Calculated properties

The complex formed by Ga-site Be and Ga-site Fe in wurtzite gallium mononitride (P6₃mc) (charge -1, spin 5/2, about C1 symmetry, nucleus: Ga with 4 N at 1.93 to 1.97 Å, 3.12 Å from the atom with the most spin, mean of 2 alike) was studied in PBEsol on HSE06 geometries (remark: the isotropic part lacks core polarization), where its gallium-69 contact hyperfine constant equals 14.2 MHz and its Ga-69 dipolar hyperfine constant A_dip (A∥ = A_iso + 2A_dip) equals 1.38 MHz.